DFT results

Crystal  Symmetry  Method  Remark  Result
ternary skutterudite Rh2Ge3Se3  R-3  DFT (r2SCAN)  -  single-crystal elastic constant C11 199 GPa; single-crystal elastic constant C12 62.4 GPa; single-crystal elastic constant C13 68.9 GPa; single-crystal elastic constant C33 195 GPa; single-crystal elastic constant C44 71.7 GPa; single-crystal elastic constant C14 6.4 GPa
AgAl11O17  No. 40  DFT (r2SCAN)  -  single-crystal elastic constant C11 272 GPa; single-crystal elastic constant C12 69.0 GPa; single-crystal elastic constant C13 68.6 GPa; single-crystal elastic constant C22 342 GPa; single-crystal elastic constant C23 133 GPa; single-crystal elastic constant C33 343 GPa
MgPd2Sn  No. 123  DFT (r2SCAN)  -  single-crystal elastic constant C11 189 GPa; single-crystal elastic constant C12 69.7 GPa; single-crystal elastic constant C13 112 GPa; single-crystal elastic constant C33 147 GPa; single-crystal elastic constant C44 58.4 GPa; single-crystal elastic constant C66 28.0 GPa
SrMg2MoN4  Pmn21  DFT (r2SCAN)  -  single-crystal elastic constant C44 33.0 GPa; single-crystal elastic constant C55 64.6 GPa; single-crystal elastic constant C66 65.5 GPa
KCd(OCN)3  No. 62  DFT (r2SCAN)  -  single-crystal elastic constant C11 38.9 GPa; single-crystal elastic constant C12 21.1 GPa; single-crystal elastic constant C13 25.2 GPa; single-crystal elastic constant C22 42.7 GPa; single-crystal elastic constant C23 15.8 GPa; single-crystal elastic constant C33 42.9 GPa
LaIrPtAl5  No. 44  DFT (r2SCAN)  -  single-crystal elastic constant C11 185 GPa; single-crystal elastic constant C12 74.1 GPa; single-crystal elastic constant C13 47.8 GPa; single-crystal elastic constant C22 193 GPa; single-crystal elastic constant C23 79.7 GPa; single-crystal elastic constant C33 160 GPa
Ag5AuF8  No. 82  DFT (r2SCAN)  -  single-crystal elastic constant C16 -4.7 GPa
Pd3AuAs8  No. 148  DFT (r2SCAN)  -  single-crystal elastic constant C11 187 GPa; single-crystal elastic constant C12 75.3 GPa; single-crystal elastic constant C13 88.1 GPa; single-crystal elastic constant C33 179 GPa; single-crystal elastic constant C44 73.6 GPa; single-crystal elastic constant C14 21.4 GPa
La5Ni6In11  No. 65  DFT (r2SCAN)  -  single-crystal elastic constant C44 47.6 GPa; single-crystal elastic constant C55 39.9 GPa; single-crystal elastic constant C66 39.0 GPa
Ti2TaPt3  Imma  DFT (r2SCAN)  -  single-crystal elastic constant C11 299 GPa; single-crystal elastic constant C12 160 GPa; single-crystal elastic constant C13 203 GPa; single-crystal elastic constant C22 389 GPa; single-crystal elastic constant C23 162 GPa; single-crystal elastic constant C33 301 GPa
strontium dodecahydro-closo-dodecaborate  No. 159  DFT (r2SCAN)  -  single-crystal elastic constant C11 36.9 GPa; single-crystal elastic constant C12 16.3 GPa; single-crystal elastic constant C13 11.2 GPa; single-crystal elastic constant C33 44.1 GPa; single-crystal elastic constant C44 12.7 GPa; single-crystal elastic constant C15 -1.4 GPa
Sr2PtGa2  C2/m  DFT (r2SCAN)  -  single-crystal elastic constant C11 60.2 GPa; single-crystal elastic constant C12 37.4 GPa; single-crystal elastic constant C13 34.8 GPa; single-crystal elastic constant C22 68.9 GPa; single-crystal elastic constant C23 40.5 GPa; single-crystal elastic constant C33 78.0 GPa
Ba3Ru2O7  I4/mmm  DFT (r2SCAN)  -  single-crystal elastic constant C11 261 GPa; single-crystal elastic constant C12 91.9 GPa; single-crystal elastic constant C13 69.8 GPa; single-crystal elastic constant C33 231 GPa; single-crystal elastic constant C44 50.5 GPa; single-crystal elastic constant C66 77.5 GPa
Ta6C5  No. 12  DFT (r2SCAN)  -  single-crystal elastic constant C11 508 GPa; single-crystal elastic constant C12 160 GPa; single-crystal elastic constant C13 174 GPa; single-crystal elastic constant C22 513 GPa; single-crystal elastic constant C23 191 GPa; single-crystal elastic constant C33 501 GPa
LaRuC2  Amm2  DFT (r2SCAN)  -  single-crystal elastic constant C11 192 GPa; single-crystal elastic constant C12 63.6 GPa; single-crystal elastic constant C13 97.5 GPa; single-crystal elastic constant C22 355 GPa; single-crystal elastic constant C23 168 GPa; single-crystal elastic constant C33 274 GPa
FeC6H2O4N2·2H2O  P-1  r²SCAN+rVV10  -  single-crystal elastic constant C44 20.7 GPa; single-crystal elastic constant C55 38.0 GPa; single-crystal elastic constant C66 14.6 GPa; single-crystal elastic constant C14 10.4 GPa; single-crystal elastic constant C15 -36.3 GPa; single-crystal elastic constant C16 -19.1 GPa
Y2Sn5  No. 59  DFT (r2SCAN)  -  single-crystal elastic constant C44 35.7 GPa; single-crystal elastic constant C55 39.7 GPa; single-crystal elastic constant C66 61.7 GPa
Ho3GaS6  No. 36  DFT (r2SCAN)  -  single-crystal elastic constant C11 147 GPa; single-crystal elastic constant C12 38.6 GPa; single-crystal elastic constant C13 44.9 GPa; single-crystal elastic constant C22 121 GPa; single-crystal elastic constant C23 36.1 GPa; single-crystal elastic constant C33 147 GPa
CoRh5Al4  No. 123  DFT (r2SCAN)  -  single-crystal elastic constant C11 353 GPa; single-crystal elastic constant C12 139 GPa; single-crystal elastic constant C13 152 GPa; single-crystal elastic constant C33 330 GPa; single-crystal elastic constant C44 125 GPa; single-crystal elastic constant C66 123 GPa
C5H8N2O5  No. 2  r²SCAN+rVV10  -  single-crystal elastic constant C24 -9.7 GPa; single-crystal elastic constant C25 -0.5 GPa; single-crystal elastic constant C26 16.6 GPa; single-crystal elastic constant C34 -2.0 GPa; single-crystal elastic constant C35 0.9 GPa; single-crystal elastic constant C36 0.8 GPa
ScHfIrAu  No. 99  DFT (r2SCAN)  elastically unstable  single-crystal elastic constant C11 117 GPa; single-crystal elastic constant C12 150 GPa; single-crystal elastic constant C13 144 GPa; single-crystal elastic constant C33 191 GPa; single-crystal elastic constant C44 69.7 GPa; single-crystal elastic constant C66 57.4 GPa
Sr2Ag2SeSF2  No. 99  DFT (r2SCAN)  -  single-crystal elastic constant C11 116 GPa; single-crystal elastic constant C12 35.5 GPa; single-crystal elastic constant C13 45.5 GPa; single-crystal elastic constant C33 77.9 GPa; single-crystal elastic constant C44 33.0 GPa; single-crystal elastic constant C66 27.8 GPa
Ni5Pt3  P4/mmm  DFT (r2SCAN)  -  single-crystal elastic constant C11 365 GPa; single-crystal elastic constant C12 153 GPa; single-crystal elastic constant C13 194 GPa; single-crystal elastic constant C33 259 GPa; single-crystal elastic constant C44 138 GPa; single-crystal elastic constant C66 87.9 GPa
Nb2PdSe6  No. 12  r²SCAN+rVV10  -  single-crystal elastic constant C44 20.7 GPa; single-crystal elastic constant C55 15.0 GPa; single-crystal elastic constant C66 10.3 GPa; single-crystal elastic constant C15 4.1 GPa; single-crystal elastic constant C25 2.0 GPa; single-crystal elastic constant C35 12.5 GPa
CrFe5Al6  No. 65  DFT (r2SCAN)  -  single-crystal elastic constant C44 109 GPa; single-crystal elastic constant C55 110 GPa; single-crystal elastic constant C66 146 GPa
CaLaNi2  Amm2  DFT (r2SCAN)  -  single-crystal elastic constant C11 76.4 GPa; single-crystal elastic constant C12 38.2 GPa; single-crystal elastic constant C13 35.1 GPa; single-crystal elastic constant C22 71.5 GPa; single-crystal elastic constant C23 32.9 GPa; single-crystal elastic constant C33 51.9 GPa
La2Mg3Co2Al  No. 8  DFT (r2SCAN)  -  single-crystal elastic constant C11 96.9 GPa; single-crystal elastic constant C12 25.4 GPa; single-crystal elastic constant C13 34.9 GPa; single-crystal elastic constant C22 91.4 GPa; single-crystal elastic constant C23 48.1 GPa; single-crystal elastic constant C33 71.7 GPa
TiVCoAl  F-43m  DFT (r2SCAN)  -  single-crystal elastic constant C11 272 GPa; single-crystal elastic constant C12 95.2 GPa; single-crystal elastic constant C44 116 GPa
grumiplucite (Bi2HgS4)  -  r²SCAN+rVV10  -  single-crystal elastic constant C44 8.7 GPa; single-crystal elastic constant C55 10.1 GPa; single-crystal elastic constant C66 22.5 GPa; single-crystal elastic constant C15 -4.7 GPa; single-crystal elastic constant C25 0.1 GPa; single-crystal elastic constant C35 4.3 GPa
Ba2RhOF6  No. 9  DFT (r2SCAN)  -  single-crystal elastic constant C11 102 GPa; single-crystal elastic constant C12 44.9 GPa; single-crystal elastic constant C13 45.7 GPa; single-crystal elastic constant C22 97.3 GPa; single-crystal elastic constant C23 51.4 GPa; single-crystal elastic constant C33 124 GPa
C18H32CdN6O8  No. 5  r²SCAN+rVV10  -  single-crystal elastic constant C46 0.4 GPa
BaVO3  P1  r²SCAN+U  -  single-crystal elastic constant C24 -2.8 GPa; single-crystal elastic constant C25 -1.6 GPa; single-crystal elastic constant C26 1.4 GPa; single-crystal elastic constant C34 -0.6 GPa; single-crystal elastic constant C35 -2.3 GPa; single-crystal elastic constant C36 2.2 GPa